First-principles data

Formula & Symmetry & System & Theory & Remark & IP [eV] \\
\hline
Cd3S2Te(11-20) surface & P3m1, trigonal & 8.5 Å slab & HISS+SOC & - & 6.2 \\
HgINO3 & Pnma, orthorhombic & two-dimensional structure, number of layers: 1 & r²SCAN+D3(BJ) & - & 6.9 \\
BiLuO4(0 1 0) surface & P2/c, monoclinic & 10.8 Å slab & rev-vdW-DF2 & doubtful: the cells may differ in a second way, such as a distortion that only some of them made, so their differences needn't come from the stated change & 7.2 \\
AgSrTe3V(1 0 0) surface & P21/m, monoclinic & 7.6 Å slab & HISS & - & 5.2 \\
Ge4Se2SnTe3(11-20) surface & R3m, rhombohedral & 4.1 Å slab & HSE06 & - & 5.0 \\
BiGaSe3(0 1 0) surface & P21/m, monoclinic & 11.7 Å slab & PBEsol & - & 5.4 \\
Al5As6In(1 0 0) surface & C2, monoclinic & 18.3 Å slab & r2SCAN & - & 5.5 \\
Fe2O3 & - & film with its surfaces parallel to the (100) planes, ca. 10 Å thick, outermost iron exchanged for aluminum & r2SCAN & doubtful & 5.3 \\
K2PbSSe(0 1 0) surface & P21/m, monoclinic & 4.3 Å slab & r2SCAN & - & 4.2 \\
KLiTlSb & R3m & (11-20) surface, 7.1 Å film & HSE06 & - & 3.8 \\
Ba2Bi2O2Te3(0 1 0) surface & C2/m, monoclinic & 4.3 Å slab & PBEsol & - & 4.8 \\
ordered InP0.5As0.5(0 1 0) surface & Cm, monoclinic & 10.6 Å slab & r²SCAN+D3(BJ)-ATM & - & 5.2 \\
RbAgS3 & C2/c & (001) surface, 14.0 Å film & LDA & - & 4.5 \\
Ge2SeTe & Pmc21 & sheet, 3 layers & HSE06 & doubtful: the cells may differ in a second way, such as a distortion that only some of them made, so their differences needn't come from the stated change & 4.4 \\
S10SnW4 & Cm, monoclinic & two-dimensional structure, 2-layer stack & GAM & doubtful & 5.4 \\
scheelite-type GeO4U(0 0 1) surface & - & 5.5 Å slab & PBEsol+SOC & - & 4.3 \\
Mg2Cd3Te5 & I-4m2 & (100) surface, 9.2 Å film & HLE17 & - & 6.8 \\
ordered Cd0.2Zn0.8Te(0 1 0) surface & Cm, monoclinic & 8.7 Å slab & HSE06 & - & 5.8 \\
Al2InP3(0 1 0) surface & Cc, monoclinic & 11.9 Å slab & WC & - & 5.4 \\
Br3Np(0001) surface & P63/m, hexagonal & 4.4 Å slab & HSE06 & - & 6.5 \\
ordered Hf0.5Zr0.5S2 & C2/c, monoclinic & two-dimensional structure, number of layers: 1 & HSE06+D3 & - & 7.0 \\
GaIn2N5Sc2(0 1 0) surface & Immm, orthorhombic & 4.6 Å slab & sX-LDA & - & 4.8 \\
Cs2H2Pd(0 0 1) surface & Pnnm, orthorhombic & 16.3 Å slab & HSE06 & - & 3.2 \\
CdHg2SSe2(1 0 0) surface & Cmc21, orthorhombic & 6.4 Å slab & PBEsol & - & 5.8 \\
IMgSbSe2(0 1 0) surface & C2/m, monoclinic & 6.1 Å slab & EV93 & - & 4.8 \\
BiBr6CsSr(11-20) surface & P312, trigonal & 11.5 Å slab & HISS & - & 7.6 \\
AsMgPSn(0 1 0) surface & Cc, monoclinic & 4.2 Å slab & PBEsol & - & 5.6 \\
Lu2Te3(11-20) surface & R-3, rhombohedral & 14.6 Å slab & HSE06 & - & 6.1 \\
N2O6Pd & - & two-dimensional structure & r2SCAN & - & 7.3 \\
Cs2F4V(0 0 1) surface & I4/mmm, tetragonal & 7.3 Å slab & vdW-DF-C09 & not the ground state & 0.4 \\
CsGaSe2(1 0 0) surface & C2/c, monoclinic & 10.5 Å slab & HISS & - & 5.7 \\
CdSn4Te5(1 0 0) surface & I4/m, tetragonal & 9.8 Å slab & PBEsol & - & 4.2 \\